Calculated properties

Crystal & Symmetry & Case & Theory & Remark & Result \\
\hline
MoNi₂ & Fd3̄m & - & r2SCAN & - & density of states within about 0.2 eV of the Fermi level 1.142 states/eV per atom \\
V₇Ge & Pm3̄ & - & HISS & - & density of states within about 0.2 eV of the Fermi level 0.480 states/eV per atom \\
RhCu2In & P4/mmm & - & HSEsol & - & density of states within about 0.2 eV of the Fermi level 0.188 states/eV per atom; mean Fermi velocity 7.892 10⁵ m/s \\
Zr₃Mo & Cmmm & on the lattice of Ta3Mo & r2SCAN & - & density of states within about 0.2 eV of the Fermi level 0.967 states/eV per atom \\
ZrCdAg2 & I-4m2 & - & HSE12s & - & density of states within about 0.2 eV of the Fermi level 0.348 states/eV per atom; mean Fermi velocity 5.757 10⁵ m/s \\
ordered Zn₀.₇₅Mg₀.₂₅ & P6₃/mmc & - & HSE06 & doubtful: the k-mesh, or the interpolation on it, may be too coarse & density of states within about 0.2 eV of the Fermi level 0.237 states/eV per atom \\
HgO & R3m & - & HSE06 & - & density of states within about 0.2 eV of the Fermi level 0.045 states/eV per atom \\
CuGeSbTe & R3m & +2.4% shear strain between [0001] and [11-20] & HISS & - & density of states within about 0.2 eV of the Fermi level 0.061 states/eV per atom; energy relative to the unstrained cell 1.310 meV/atom; shear stress 0.651 GPa \\
CuPt3 & Pmmm & - & LDA & - & density of states within about 0.2 eV of the Fermi level 1.311 states/eV per atom; mean Fermi velocity 2.795 10⁵ m/s \\
MgTiRuIr & F4̄3m & +2% biaxial strain in the (111) plane, other dimensions held & HSE06 & - & density of states within about 0.2 eV of the Fermi level 0.496 states/eV per atom; mean Fermi velocity 6.032 10⁵ m/s; energy relative to the unstrained cell 16.09 meV/atom; mean in-plane stress, positive in tension 8.481 GPa \\
Re5Ga & Cmmm & - & HSE06 & - & density of states within about 0.2 eV of the Fermi level 0.655 states/eV per atom \\
Hf₃VC₄ & I4/mmm & - & LDA & - & density of states within about 0.2 eV of the Fermi level 0.361 states/eV per atom \\
HfCuSn & P4/nmm & - & r2SCAN+SOC & - & density of states within about 0.2 eV of the Fermi level 0.371 states/eV per atom \\
CaLaPdZn & F-43m & - & PBEsol & - & density of states within about 0.2 eV of the Fermi level 0.694 states/eV per atom; mean Fermi velocity 4.631 10⁵ m/s; shear modulus (Hill average) 22.30 GPa; Young's modulus (Hill average) 59.41 GPa; elastic constant C11 83.07 GPa; elastic constant C12 46.82 GPa \\
TiNbGaC & P-3m1 & - & LDA (VWN) & - & density of states within about 0.2 eV of the Fermi level 0.336 states/eV per atom \\
MoGeSi & P6̄2m & - & PBEsol & - & density of states within about 0.2 eV of the Fermi level 0.639 states/eV per atom \\
HfTaNi₄Si₄ & Cmmm & at 20 GPa & r2SCAN+rVV10 & - & density of states within about 0.2 eV of the Fermi level 0.496 states/eV per atom \\
TaRu2 & I4/mmm & - & HSE06 & - & density of states within about 0.2 eV of the Fermi level 0.482 states/eV per atom; mean Fermi velocity 5.669 10⁵ m/s \\
AgCu & Pm3̄m & on the lattice of PdCu & OFR2 & - & density of states within about 0.2 eV of the Fermi level 0.285 states/eV per atom \\
Cu3Ge & I4/mmm & - & HSE06 & - & density of states within about 0.2 eV of the Fermi level 0.201 states/eV per atom; mean Fermi velocity 10.58 10⁵ m/s \\
D022 VPd₃ & I4/mmm & -2% biaxial strain in the (001) plane & LDA (VWN) & - & density of states within about 0.2 eV of the Fermi level 0.905 states/eV per atom; mean Fermi velocity 2.893 10⁵ m/s; largest spin moment on one atom 0.000 μB \\
D022 niobium trialuminide & - & - & HSE06 & - & density of states within about 0.2 eV of the Fermi level 0.072 states/eV per atom \\
PtTa2S4Se2 & C2/m & - & HISS & - & density of states within about 0.2 eV of the Fermi level 0.088 states/eV per atom \\
BaInGa₃ & I4̄m2 & +3% biaxial strain in the (001) plane & MS2 & - & density of states within about 0.2 eV of the Fermi level 0.293 states/eV per atom; energy relative to the unstrained cell 9.990 meV/atom; mean in-plane stress, positive in tension 1.948 GPa \\
Ti2InP & P63/mmc & - & HSE06 & - & density of states within about 0.2 eV of the Fermi level 0.326 states/eV per atom \\
Pd₄Au & Immm & +1.5% biaxial strain in the (010) plane & HSEsol & - & density of states within about 0.2 eV of the Fermi level 0.874 states/eV per atom; energy relative to the unstrained cell 1.688 meV/atom; mean in-plane stress, positive in tension 1.389 GPa \\
Mo₂Ru₄CuAl & R3̄m & - & WC & - & density of states within about 0.2 eV of the Fermi level 0.290 states/eV per atom \\
CuGePSe & R3m & - & MN15-L & - & density of states within about 0.2 eV of the Fermi level 0.099 states/eV per atom \\
ReIr₃ & P6₃/mmc & - & TPSS & doubtful & density of states within about 0.2 eV of the Fermi level 0.816 states/eV per atom \\
orthorhombic nickel germanide & Pnma & - & LDA & - & density of states within about 0.2 eV of the Fermi level 0.331 states/eV per atom \\
D022 VAl3 & I4/mmm & - & optB88-vdW & - & density of states within about 0.2 eV of the Fermi level 0.232 states/eV per atom; mean Fermi velocity 1.961 10⁵ m/s \\
Ru₂PtNi & Pmmm & - & LDA & - & density of states within about 0.2 eV of the Fermi level 1.427 states/eV per atom; mean Fermi velocity 2.988 10⁵ m/s \\